| compound | symmetry | case | functional | remark | result |
|---|---|---|---|---|---|
| CH₂C(C)CHC* dissociation into CH₂CCHC* and C* on Ru(0001) | - | - | RPBE//rev-vdW-DF2 | - | forward barrier Ea,fwd, referenced to the adsorbed reactant 1.54 eV |
| wurtzite AlN with Zn on 16.7% of the cation sites and Hf on 16.7% of the cation sites | - | (0001) film at 0% biaxial strain, one quasi-random Al32Zn8Hf8N48 cell | r²SCAN+rVV10 | not checked against measurements | a 3.214 angstrom; c-axis lattice parameter 5.054 angstrom |
| polar orthorhombic ZrO₂ (space group 29) with a cation-site Ce fraction of 6.25% | - | (001) thin film under -3% epitaxial strain, equal biaxial, one Zr₃₀Ce₂O₆₄ SQS supercell, single-domain, Cartesian 1 along the longest lattice vector of the polar cell, 3 along +P with fluorite as the zero of polarization | r²SCAN+rVV10 | not checked against measurements; functionals disagree widely | piezoelectric coefficient e33 -0.74 C/m² |
| cubic Si | Fd-3m | (111) nanotwin three interplanar spacings thick, interface pair recurring every 57 Å | r²SCAN | not checked against measurements; a shift away from the gap comes only from the repetition | calculated band-gap shrinkage 0.014 eV; valence band maximum relative to that of the perfect crystal 0.044 eV; conduction-band-edge shift with respect to the defect-free crystal, ΔE_CBM 0.030 eV |
| InGaZnO₄ with an amorphous structure | - | Ga atom (bonded to 4 O; to 5 O without the defect; 2.41 Å from the defect) at interstitial H (charge -1; as a hydroxyl; nearest metals Zn at 2.4 Å, Ga at 2.4 Å, Zn at 2.5 Å, In at 2.7 Å and In at 2.8 Å) | LAK on r²SCAN geometries | such values missed their lab check; a learned potential made the glass; metals trap two of the electrons, and in HSE06 such forms are almost never as stable as charge +1 | ⁷¹Ga C_Q -13.3 MHz |
| gas-phase dissociation Sn(allyl)Me3⁺ → Sn(allyl)Me2 + CH3⁺ | - | - | ωB97M-V//ωB97X-D3(BJ) | not checked against measurements | 0 K dissociation energy 5.09 eV |
| amorphous In-Ga-Zn oxide (In:Ga:Zn = 4:2:3) | - | - | r²SCAN | a learned potential made the glass | mean q_Bader(In) 1.94 e; mean q_Bader(Ga) 1.94 e; mean q_Bader(Zn) 1.31 e; mean q_Bader(O) -1.29 e |
| baddeleyite (ZrO₂) | - | defect pair of an O monovacancy and an Al-on-Zr substitution, defect charge -1, O site with CN = 4, host d(O–Zr) = 2.15–2.27 Å | r²SCAN | the vacancy's electrons may be shared out unevenly | Bader partial charge q on one oxygen atom lying 3.5 Å from the defect center -1.37 e; Bader partial charge q on one zirconium atom lying 3.5 Å from the defect center 2.65 e |
| Ta(NMe2)5 adsorbed on β-Si3N4(0001) with 6.0 OH and 6.0 NH per nm² | - | undissociated, 0.67 molecules/nm² | ωB97M-V//r²SCAN+rVV10 | not checked against measurements; the surface is metastable, as it has a lower form; at best metastable, as a reacted form is lower in r2SCAN+rVV10 | Ead (negative values indicate attraction to the surface) -0.92 eV |
| AlCl₃ on the hydroxylated (0001) surface of hexagonal La₂O₃ carrying 10.0 OH groups per nm² | - | undissociated, 0.83 molecules/nm² | r²SCAN+rVV10 | not checked against measurements; partly dissociated, with a bond stretched by over 18%; one of several forms of this termination; the surface is metastable, as it has a lower form; a bond of the surface opens | E_ads (vs. ½ Al₂Cl₆) -3.35 eV |
| borosilicate glass with an atomic ratio B:Si = 4:15 (modeled as Si₃₀B₈O₇₂) | - | one H2 molecule, most favorable site in one cell, center to nearest glass atom 2.86 Å before insertion, shortest contact after insertion 2.61 Å for H–O, no thermal motion | r²SCAN+rVV10 | the glass is a bond-switching model | QTAIM charge of the molecule 0.00 e; molecular bond length 0.746 angstrom; maximum atomic displacement of the glass 0.05 angstrom; strain energy E_strain of the host glass 0.00 eV |
| HNMe2 adsorbed on fluorinated monoclinic HfO2(-111), with 18.3 F per nm² | - | undissociated, 0.76 molecules/nm² | r²SCAN+rVV10 | the surface is metastable, as it has a lower form; a bond of the surface opens | d_min(N_ads-Hf_surf) 2.47 angstrom; largest C-N bond length change, adsorbed minus free molecule 0.036 angstrom; largest C-H bond length change, adsorbed minus free molecule -0.010 angstrom |
| amorphous ternary oxide containing indium and zinc in a mole ratio of 1 to 3 | - | In atom (neighbours O at 2.19, 2.19, 2.20, 2.21, 2.29 and 2.30 Å; nearest metal Zn at 2.85 Å; 3.41 Å from the defect) at interstitial H (charge 0; as H on metal; nearest metals Zn at 1.9 Å, Zn at 2.2 Å, Zn at 2.7 Å, Zn at 2.7 Å and Zn at 2.9 Å) | LAK on r²SCAN geometries | a learned potential made the glass; the isotropic part lacks core polarization; this form is never the stable one in HSE06 | a_iso(¹¹⁵In) -52.4 MHz; ¹¹⁵In hyperfine coupling tensor principal component (smallest in magnitude) -51.1 MHz; second-strongest principal hyperfine coupling to the indium-115 nucleus -52.6 MHz; ¹¹⁵In hyperfine interaction along the principal axis of strongest coupling -53.3 MHz |
| monoclinic Al₃YN₄ | Cm | Ni-on-Y substitution, ordered alloy, at the chemical-potential limit that minimizes the defect formation energy, μ_Ni = 0 eV and μ_Y = -2.89 eV referenced to the elements | r²SCAN with HSE06 band edges | the host itself is unstable; the chemical potentials are unsure; not checked against measurements | defect formation energy at mid-gap 0.36 eV |
| elementary step *Al(CH₃CH(CH₂)CH₃)3F → *Al(CH₃CH(CH₂)CH₃)3 + *F over the Al-terminated RuAl (100) facet | - | - | harmonic transition-state theory on optB88-vdW//rev-vdW-DF2 | the same calculation in rev-vdW-DF2 missed its lab check on barriers; only an estimate, as no saddle converged | base-10 logarithm of the forward reaction rate constant in s⁻¹ at 200 °C -5.8; base-10 logarithm of the forward reaction rate constant in s⁻¹ at 300 °C -2.3; base-10 logarithm of the forward reaction rate constant in s⁻¹ at 400 °C 0.2; log10 of the site-normalized backward rate constant in s⁻¹ at unit coverages, 300 °C 3.7 |
| the gas-phase reaction Te(iBu)2 → Te(iBu) + iBu | - | - | a collision-limit estimate on PBE0-D3(BJ) | not checked against measurements | log10(k∞,max/s⁻¹) at 200 °C -3.5; log10(k∞,max/s⁻¹) at 300 °C 0.7; log10(k∞,max/s⁻¹) at 400 °C 3.7 |
| amorphous In-Ga-Zn oxide (In:Ga:Zn = 5:1:3) | - | O atom (bonded to 3 In and 1 Zn at 1.92 to 2.30 Å), defect-free, quenched sample 2 | r²SCAN with semicore states | such values missed their lab check; a learned potential made the glass | ¹⁷O C_Q 2.97 MHz |
| bare (010) surface of NiSi (space group Pnma, b < a and b < c) | - | S atom (bonded to C, and to Si and Ni of the surface) of intact adsorbed COS, coverage = 0.89/nm2 | r²SCAN ΔSCF on r²SCAN+rVV10 geometries | its lab check passed, but had no case like this; the thin slab distorts; the surface is metastable, as it has a lower form | BE(S 2p3/2) relative to the Fermi edge with single-line experimental calibration 162.34 eV |
| non-crystalline In–Ga–Zn oxide with [In]:[Ga]:[Zn] = 10:1:1 | - | O atom (bonded to 3 In and 1 Ga; 2.92 Å from the defect) at an O vacancy holding one H (charge +1; as H on metal; the missing O was bonded to 4 In; nearest metals In at 2.0 Å, In at 2.3 Å, In at 2.6 Å, In at 2.7 Å and Ga at 3.4 Å) | HSE06 on r²SCAN geometries | such values missed their lab check; a learned potential made the glass; the sign means little, as η is near 1 | ¹⁷O C_Q 0.55 MHz |
| cubic InP | F-43m | native P interstitial, charge +2, spin 1/2, about C3v symmetry, nucleus: P with 3 P at 2.34 Å and 3 In at 2.91 Å, part of the defect and with the most spin | HSE06 | this charge is never the stable one | spin density integrated over the atom's Voronoi cell 0.492 electrons; s-projected spin magnetization within the atom's PAW sphere 0.027 electrons; p-projected spin magnetization within the atom's PAW sphere 0.265 electrons; d contribution to the site's PAW-sphere spin magnetisation 0.007 electrons |
| alpha-quartz SiO₂ | P3₂21 | defect pair of a N-on-O substitution and a Mg-on-Si substitution, charge +2, spin 1/2, about C1 symmetry, nucleus: Mg with 4 O at 1.82 to 2.14 Å, part of the defect, 2.88 Å from the atom with the most spin | PBEsol on HSE06 geometries | the isotropic part lacks core polarization | A_iso(²⁵Mg) -3.50 MHz; anisotropic ²⁵Mg hyperfine coupling constant b (A∥ = a + 2b) -0.34 MHz |
| reaction between H₂O and Zr(OH)₃(OZr(OH)₃) in water yielding two equivalents of Zr(OH)₄ | - | 1 M undissociated species in pure water, implicit solvent only | r²SCAN-D4/SMD//B3LYP-D4 | checked against only a few measurements | free energy of reaction ΔGr (T = 25 °C) 6.9 kJ/mol |
| amorphous ternary oxide containing gallium and zinc in a mole ratio of 1 to 1 | - | O atom (bonded to 1 Ga and 2 Zn at 1.80 to 1.93 Å) (the higher in coupling of 2 such), melt-quench model no. 1, without defects | r²SCAN | such values missed their lab check; a learned potential made the glass | ¹⁷O C_Q 5.72 MHz; EFG asymmetry parameter η 0.19 |
| HfO₂/SiO₂/Si(001) structure with nitridation of the SiO₂ layer | - | O atom (bonded to 2 Si at 1.65 to 1.66 Å with an angle of 142°; 1.7 Å from the defect's centre; 0.1 Å into the amorphous SiO2 from the Si/SiO2 interface at the channel's upper face) at a Si dangling bond (backed by two Si and one O) (charge 0; spin moment 1 μB; 0.4 Å into the Si from the Si/SiO2 interface at the channel's upper face) in a stack | HSE06 ΔSCF | atoms' shifts narrowly missed their lab check; one small model of the interface; the mean of any spin-split line | EB(O 1s) − mean EB(O 1s, interior of defect-free a-SiO₂ on the upper channel face) -0.93 eV |
| amorphous ternary oxide containing indium and zinc in a mole ratio of 2 to 1 | - | O atom (bonded to 5 In; 3.69 Å from the defect) at interstitial H (charge -1; as a hydroxyl; nearest metals Zn at 2.5 Å, Zn at 2.6 Å, In at 2.6 Å, In at 2.6 Å and In at 2.8 Å) | r²SCAN | such values missed their lab check; a learned potential made the glass; it may ionize in a larger cell; metals trap two of the electrons, and in HSE06 such forms are almost never as stable as charge +1; includes a lasting rearrangement of the glass | ¹⁷O C_Q 3.18 MHz; EFG asymmetry parameter η 0.67 |
| gaseous Zr(HCOO)Cl3 | - | - | ωB97X-D3(BJ) | - | μ_tot 3.12 D |
| gas-phase reaction HMe-amd → CH3NHC(CH3)N + CH3 | - | HMe-amd: N,N'-dimethylacetamidine | r²SCAN-D4//PBE0-D3(BJ) | - | ΔrH(298 K) 292.1 kJ/mol |
| ScF3(100) at its fivefold site | - | reaction Sc(acac)2* + F* + Sn(acac)2(g) → Sc(acac)3* + SnF(acac)(g) at a top Sc atom (originally bonded to 5 F), 1.62 nm² cell | rev-vdW-DF2//r²SCAN+rVV10 | not checked against measurements; a state may be metastable; crowded by its periodic images; includes a rearrangement of the surface | ΔE of ligand uptake 1.52 eV |
| gas-phase reaction e + TeO₂Br₂ → TeO₂Br⁺ + Br + 2e with rearrangement of the fragment ion | - | - | ωB97M-V//ωB97X-D3(BJ) | not checked against measurements | reaction threshold energy from thermochemistry at 0 K 10.96 eV |
| the reaction SiH4* + Br* → SiH3* + HBr* on Si-terminated tetragonal WSi2(112) | - | - | RPBE//rev-vdW-DF2 | - | reaction barrier referenced to the separately adsorbed reactants 1.54 eV |
| Heusler InNi₂Sc | - | no grain boundaries, completely diffuse surface scattering, orientation average | RPBE + a Boltzmann size-effect model | not checked against measurements; its bulk resistivity comes from a calculation that missed its lab check | ρ(295 K) of a square wire, w = h = 5 nm 34.8 uOhm cm; ρ(295 K) of a square wire, w = h = 10 nm 24.6 uOhm cm; ρ(295 K) of a square wire, w = h = 20 nm 19.6 uOhm cm; ρ(295 K) of a square wire, w = h = 50 nm 16.8 uOhm cm |
| the gas-phase reaction HfCp(NH2)3 → HfCp(NH2)2 + NH2 | - | - | r²SCAN-D4//PBE0-D3(BJ) | not checked against measurements | bond dissociation enthalpy (BDE) at 298 K 405.9 kJ/mol |